Calculated properties

orthorhombic Sn₂ZnNiPt₂La₃ (1 1 0) surface (Amm2), 7.8 Å thin film | r2SCAN | computed bandgap energy: 0.00 eV
tetragonal thallium gallium diselenide (I4/mcm) | r2SCAN+rVV10 | incompressibility: 35 GPa
Ti4Ga2AlGe5 (C2), Zr substituting for Ti (12-fold site), 1 in 16 | SevenNet-l3i5 (machine-learned potential) | energy of substitution: -0.36 eV
monoclinic vanadium tetraphosphide (C2/m) | r2SCAN-L (remark: doubtful: it includes the strain energy of another functional's geometry) | ΔEf: -0.34 eV atom⁻¹
ZrAu (P4/mmm), Ag substituting for Au, 1 in 16 | PET-MAD-S 1.6 (machine-learned potential) | energy of substitution: 0.98 eV
rhombohedral GeAs₂Te₄ (R3̄m), B at the Ge position, 1/4 substitution | HSE06 (remark: doubtful: it includes the strain energy of another functional's geometry) | energy of substitution: 2.07 eV
ScAgP2Se6 (P-31c), sheet, 2 layers | HISS | computed Eg^dir: 3.074 eV
orthorhombic Al₂GaPdRh₂Hf₃ (Amm2) | HSE06 | electronic density of states near the Fermi level (within about 0.2 eV): 0.348 states/eV per atom
tetragonal Na₅AsO₄Te (P4/nmm) | HSE06 | computed bandgap energy: 3.36 eV
tetragonal Ag₂BeSiS₄ (I4̄), In at the Si position, 1/5 substitution | r2SCAN | a: 5.633 Å | unit cell dimension c: 9.837 Å | ⟨d⟩ from the doped site to its 4 NNs: 2.444 Å | relative change in volume per atom: 2.104 %
tetragonal intermetallic Ti₂WAl (1 1 0) surface (P4/mmm), 4.6 Å thin film | LDA | electronic density of states near the Fermi level (within about 0.2 eV): 1.271 states/eV per atom
monoclinic intermetallic Ag₂CuAl₄ (Cm) | PBEsol | unit cell dimension c: 14.94 Å | calculated density: 5.945 g/cm^3 | average distance from each atom to its closest neighbor: 2.663 Å | mean interatomic distance between silver and its 12 nearest neighbouring atoms: 2.832 Å
B1 scandium monosulfide, Ni at the Sc position, 1/16 substitution | mBEEF | electronic density of states near the Fermi level (within about 0.4 eV): 0.509 states/eV per atom
trigonal rubidium manganese vanadium chloride RbMnVCl₆ (112̄0) surface (P312), 9.5 Å thin film | HSE06 | maximum atom-resolved spin moment: 4.614 Bohr magnetons
tetragonal lead tin sulfide Pb₄SnS₅ (1 1 0) surface (I4/m), 6.6 Å thin film | HSE06 | electron affinity χ: 2.98 eV
Ta3NbO10 (P1), neutral Ta vacancy (site 1 of 3), 28-atom cell, from the pure elements | LAK (remark: doubtful: it includes the strain energy of another functional's geometry) | defect formation enthalpy ΔHf: 14.68 eV
tetragonal Cu₃AsS₄, Ge at the As position, 1/4 substitution | PBEsol | energy of substitution: -1.17 eV
tetragonal rhodium nickel phosphide RhNiP (1 0 0) surface (P4/nmm), 6.9 Å thin film | LDA | computed bandgap energy: 0.00 eV
shandite-type Tl₂Pd₃S₂ | LDA | electronic density of states near the Fermi level (within about 0.4 eV): 0.535 states/eV per atom
SnGeSi4 (I-4m2) | HSE06 | volume per atom: 22.7 Å3/atom
SbTe5 (P2/m), Sn substituting for Sb, 1 in 4 | LDA (remark: doubtful: it includes the strain energy of another functional's geometry) | energy of substitution: -0.27 eV
tetragonal intermetallic Zn₃Al (P4/mmm) | HSE06 | electronic density of states near the Fermi level (within about 0.2 eV): 0.267 states/eV per atom
rhombohedral intermetallic Ni₂AuSn₄ (112̄0) surface (R3̄m), 6.3 Å thin film | r2SCAN | surface energy per unit area: 0.89 J/m²
GaAl2As3 (Pmn21), (100) surface, 6.0 Å film | r2SCAN | ionization potential (IP): 5.53 eV
Zr3Ti3GaSb2 (P-62m) | SevenNet-0 (machine-learned potential) | Hill shear modulus: 23.77 GPa | Young's modulus E in the Hill approximation: 66.39 GPa | C11: 143.0 GPa | C12: 87.08 GPa | C13: 95.88 GPa | C33: 121.5 GPa
Na3AuCo4O8 (Imm2) | PET-OMAD-S (machine-learned potential) | volume per atom: 10.1 Å3/atom
tetragonal gallium(III) sulfide (I4₁md) | DD-r2SCANH | computed max. energy gap near EF: 4.490 eV | computed electronic gap between occupied and empty levels: 4.490 eV [measured: Ga2S3 (α): optical gap = 3.42 eV (77 K)]
orthorhombic copper iron sulfide CuFe₂S₃ (0 1 0) surface (Pnma), 14.4 Å thin film | HSE06 | computed bandgap energy: 0.00 eV
trigonal intermetallic Ni₇Ag₂ (P3̄1m) | HSEsol | electronic density of states near the Fermi level (within about 0.4 eV): 0.346 states/eV per atom | spin polarization ratio near the Fermi energy: -48.43 % | maximum atom-resolved spin moment: 0.919 Bohr magnetons
tetragonal intermetallic MgLaY (1 0 0) surface (I4mm), 3.7 Å thin film | PBEsol | surface energy per unit area: 1.02 J/m²
monoclinic ordered Sn₀.₅Ge₀.₅O (Pc) | r2SCAN+rVV10 | volume per atom: 17.2 Å3/atom
orthorhombic strontium hafnium platinum germanide Sr₂HfPt₄Ge₃ (C222), Co at the Pt position (site 1 of 3), 1/12 substitution | SevenNet-l3i5 (machine-learned potential) | energy of substitution: 0.79 eV